Computed values

With r2SCAN+rVV10, we obtain for O7Ti2W (space group P2/c) a ρ_calc of 5.99 g/cm^3, an energy above the convex hull of competing phases of 39 meV atom⁻¹ and a cohesive energy of 6.74 eV atom⁻¹.
With r2SCAN, we obtain for AlHfLiNi (space group F-43m) an average volume per atom of 14.0 Å³/atom.
With r2SCAN+U, we obtain for Mg4Mn5Ni3O16 (space group P2/m) (remark: the magnetic order is undecided) a magnetization M of 0.32 μB per atom.
With r2SCAN, we obtain for Ga3N5W (space group P3m1) an average volume per atom of 10.7 Å³/atom.
Calculations on BeCl8Cu5Te8 (space group Ibam) with optB86b-vdW yield a ΔH_f of -0.53 eV atom⁻¹.
Calculations on AuBaInO4 (space group P4/nmm) with r2SCAN yield a computed band gap of 1.43 eV.
With PBEsol against the same mixture relaxed again, we obtain for LiS4ScZn2 (space group P3m1) (compare: mixture) an E(compound) − E(competing-phase mixture) in PBEsol of 30 meV atom⁻¹.
Calculations on PtRh2Se5 (space group C2/m) with r2SCAN+rVV10 yield a ρ_calc of 8.46 g/cm^3, an energy above the convex hull of competing phases of 53 meV atom⁻¹, a cohesive energy of 4.35 eV atom⁻¹ and a total density of states (TDOS) at E_F of 0.30 per eV per atom.
With r2SCAN+rVV10, we obtain for In2O6SnZn (space group R3) an average volume per atom of 11.9 Å³/atom.
With r2SCAN, we obtain for Mo2RhB2 (space group Immm) a ΔH_f of -0.43 eV atom⁻¹.
Calculations on pyrite-type osmium diselenide with r2SCAN+rVV10 yield a compression modulus of 178 GPa.
Calculations on NSbSc (space group P4mm) with r2SCAN+rVV10 yield a ρ_calc of 5.69 g/cm^3, an energy above the convex hull of competing phases of 44 meV atom⁻¹, a cohesive energy of 5.40 eV atom⁻¹ and a total density of states (TDOS) at E_F of 0.16 per eV per atom.